Computed values

| compound | system | theory | remark | result |
|---|---|---|---|---|
| Si-C bond breaking in the Si(CH₂SiH₃)₂(OH)-CH₂SiH₃ model cluster for SiC or SiCO (etch species: HF₂⁻, solvent: water) | 3 further explicit waters, etchant at 1 mol/L, an alternative to the lowest path found, dissociative path | r2SCAN-D4/SMD//B3LYP-D4 | this method missed its lab check; rough, as a constrained structure stands in for a saddle | activation free energy at 25 °C (largest rise from the reactants or any earlier minimum) 151.4 kJ/mol |
| the aqueous cleavage of the Si-N bond of Si(NHSiH3)2F-NHSiH3 (a cluster model of silicon nitride) by acid hydrolysis with H3O⁺ | 3 further explicit waters, etchant at 1 mol/L, an alternative to the lowest path found, associative path | PBE0-D3(BJ)/SMD//B3LYP-D4 | this method missed its lab check; ωB97M-V's Si-N barriers are far below those from measured etch rates | activation free energy at 25 °C (largest rise from the reactants or any earlier minimum) 54.9 kJ/mol |
| HF-mediated B–F bond scission of [B(OH)₃-F]⁻ by water in aqueous medium | 3 further explicit waters, etchant at 1 mol/L, an alternative to the lowest path found, dissociative path | DLPNO-CCSD(T)/CBS//B3LYP-D4 plus ωB97M-V/SMD solvation | this method missed its lab check | activation free energy at 25 °C (largest rise from the reactants or any earlier minimum) 43.2 kJ/mol |
| aqueous reaction of H₃PO₄ with Si(NHSiH₃)(NH₂)₂–NHSiH₃ (a molecular model of silicon nitride) to cleave the Si–N linkage | 3 further explicit waters, etchant at 1 mol/L, associative path | r2SCAN-D4/SMD//B3LYP-D4 | this method missed its lab check; probably overstates the barrier, as another protonated group would leave first; ωB97M-V's Si-N barriers are far below those from measured etch rates | largest free energy barrier at 25 °C measured from the reactants or any preceding on- or off-pathway minimum 42.3 kJ/mol; log10 of the pseudo-first-order Eyring rate constant per bond in s⁻¹ at 25 °C and 1 mol/L etchant 5.4 |